DFT results

compound & space group & case & functional & result \\
\hline
LaYPd$_{2}$In$_{4}$ & Amm2 & - & WC & density of states N(E) averaged over approximately E$_{F}$ ± 0.2 eV 0.613 states/eV per atom \\
Ir$_{5}$CoAl$_{4}$ & - & (110) film, slab thickness of about 8 Å & HSE06 & density of states N(E) averaged over approximately E$_{F}$ ± 0.2 eV 0.299 states/eV per atom; largest local magnetic moment (spin contribution) 2.532 μ_B \\
Zr$_{6}$CN$_{2}$(10$\bar{1}$0) slab & P$\bar{3}$1m & 14.7 Å thick & LDA & density of states N(E) averaged over approximately E$_{F}$ ± 0.2 eV 0.978 states/eV per atom \\
ZrFeSb & P63mc & (11-20) surface, 4.3 Å film & HSE06 & density of states N(E) averaged over approximately E$_{F}$ ± 0.2 eV 0.393 states/eV per atom; spin polarization ratio near the Fermi energy -25.04 %; largest local magnetic moment (spin contribution) 2.999 μ_B \\
RhPt$_{4}$Al$_{5}$(110) slab & P4/m & 4.8 Å thick & PBEsol & density of states N(E) averaged over approximately E$_{F}$ ± 0.2 eV 0.509 states/eV per atom \\
TiPd$_{2}$Sn & - & (110) film, ≈9 Å thick, Pd → Ni substitution at the outermost Pd sites & PBEsol & density of states N(E) averaged over approximately E$_{F}$ ± 0.2 eV 0.892 states/eV per atom \\
Ca$_{2}$AgGaN(010) slab & P2$_{1}$/m & 5.4 Å thick & r²SCAN & density of states N(E) averaged over approximately E$_{F}$ ± 0.2 eV 0.362 states/eV per atom \\
AuZn2Ga & P4/mmm & - & HSE06 & density of states N(E) averaged over approximately E$_{F}$ ± 0.2 eV 0.218 states/eV per atom; mean magnitude of the group velocity on the Fermi surface 11.94 10⁵ m/s \\
Zr$_{3}$Mn$_{2}$Au & P4/mmm & - & r²SCAN & density of states N(E) averaged over approximately E$_{F}$ ± 0.2 eV 0.624 states/eV per atom; G$_{Hill}$ 47.62 GPa; Hill Young's modulus E$_{H}$ 129.2 GPa; elastic constant C$_{11}$ 255.2 GPa; elastic constant C$_{12}$ 76.74 GPa; elastic constant C$_{13}$ 116.8 GPa \\
HfZr$_{4}$Zn$_{5}$ & P4/mmm & - & r²SCAN+SOC & density of states N(E) averaged over approximately E$_{F}$ ± 0.2 eV 0.223 states/eV per atom \\
TiCo$_{2}$Al$_{3}$(110) slab & P4/mmm & 7.9 Å thick & PBEsol & density of states N(E) averaged over approximately E$_{F}$ ± 0.2 eV 0.758 states/eV per atom; spin polarization ratio near the Fermi energy -1.86 %; largest local magnetic moment (spin contribution) 0.422 μ_B \\
Y$_{3}$NiIn$_{5}$(10$\bar{1}$0) slab & P$\bar{6}$2m & 12.8 Å thick & vdW-DF-cx & density of states N(E) averaged over approximately E$_{F}$ ± 0.2 eV 0.552 states/eV per atom \\